{"formula": "Ru(0001) fully covered with fcc-site H", "case": "surface Ru atom (bonded to 2 H and 9 Ru, and to 2 C of the adsorbate; 0.3 Å above the adsorbate-free surface's top heavy atom) beside intact adsorbed 3-hexyne, coverage = 0.99/nm2", "xc": "r2SCAN+rVV10", "remark": "at best metastable, as a reacted form is lower; a bond of the surface opens", "bond distance R(Ru–H) [Å]": 1.79, "shortest Ru–Ru bond length [Å]": 2.61, "largest bond length d(Ru–Ru) [Å]": 2.85, "shortest Ru–C bond length to the adsorbate [Å]": 2.22, "length of the longest ruthenium–carbon bond to the adsorbed species [Å]": 2.25}
{"formula": "bare RuAl (110) substrate", "case": "surface Ru atom (bonded to H, 6 Al and 4 Ru, and to C of the adsorbate; 0.1 Å above the adsorbate-free surface's top heavy atom; one of 3 alike) beside reacted (benzene)(1,3-cyclohexadiene)ruthenium (split into C12H13Ru (on Al and Ru) and H (on Ru)), coverage = 1.00/nm2", "xc": "r2SCAN+rVV10", "remark": "other products may be lower", "bond distance R(Ru–H) [Å]": 1.81, "smallest bonded Ru–Al distance [Å]": 2.57, "longest Ru–Al bond length [Å]": 2.72, "shortest Ru–Ru bond length [Å]": 2.95, "largest bond length d(Ru–Ru) [Å]": 3.10, "length of the Ru-C bond to the adsorbed species [Å]": 2.08}